Computed values

PBEsol run on orthorhombic KScRu2O6 (Imm2, no. 44) finished: near-Fermi-level density of states (DOS, window half-width ≈ 0.4 eV) = 0.694 states/eV per atom, spin polarization around the Fermi energy = 1.01 %, maximum atom-resolved spin moment = 0.094 μ_B
SevenNet-l3i5 (machine-learned potential) run on rhombohedral ordered Sn0.25Ge0.75Te (R3m, no. 160), V_Ge⁰ defect, 32-atom cell, from the pure elements finished: energy of formation = 0.2 eV
r2SCAN run on monoclinic InGaPAs (P2, no. 3), Pb_In defect (site 1 of 2), 1 in 6 finished: lattice parameter along the a axis = 5.794 Å, b lattice parameter = 5.887 Å, cell parameter along the c axis = 9.142 Å, mean dopant–neighbour distance over the 4 closest atoms = 2.719 Å, relative change in volume per atom = 2.058 %
r2SCAN run on CaAg2GeSi (I4mm), neutral Si-on-Ge antisite, 25-atom cell, from the pure elements finished: energy of formation = 0.1 eV
r2SCAN+SOC run on rhombohedral Mg2Rh3Ge2 (R-3m, no. 166), (10-11)-oriented surface, 10.9 Å film finished: near-Fermi-level density of states (DOS, window half-width ≈ 0.2 eV) = 0.488 states/eV per atom
BEEF-vdW run on tetragonal Ir10NiPd (I4/mmm, no. 139) (remark: doubtful: it includes the strain energy of another functional's geometry) finished: enthalpy of mixing ΔH_mix from the P4/mmm end members Ir5Ni and Ir5Pd = 10.89 meV per atom
PBEsol run on rhombohedral MgHg3S3Se (R3m, no. 160), (11-20)-oriented surface, 10.4 Å film finished: EA = 4.7 eV
BEEF-vdW run on Ni2AgIn2, (11-20) slab, about 9 Å thick, with Pd for the outermost Ag finished: vacuum work function = 4.6 eV